DFT results

SnFeNa2S4 (#42) / DFT-LDA / largest atomic spin magnetic moment: 3.029 μ_B
FeBiO4 (I41/a), at 6 GPa / DFT-LDA / net spin moment: 0.50 Bohr magnetons per atom
ZnSrF4 (#63) / PET-MAD-S 1.6 (machine-learned potential) / compression modulus: 59 GPa
SnTi5Si2 (#140) / MS1 / density of electronic states g(E) within roughly 0.4 eV on either side of the Fermi level: 1.099 states/eV per atom
FeNaO3 (#148) / HSE12 / net spin moment: 0.00 Bohr magnetons per atom
AgCuN2C2O2 (#2), P-1 configuration, 100% heteroatomic pairs / r2SCAN+D3(BJ) / density ρ: 3.899 g/cm³ / average nearest-neighbor distance ⟨d_NN⟩: 1.411 Å / lattice constant a: 5.571 Å / b lattice parameter: 6.128 Å / unit cell dimension c: 6.503 Å
GaNaS2 (#122), lattice parameters set to AgGaS2 values / GGA-PBEsol / CBM effective mass: 0.31 m_0
Bi3SbO2S4 (#8), under an applied pressure of 4.5 GPa / HSE06 hybrid DFT / calculated bandgap: 1.65 eV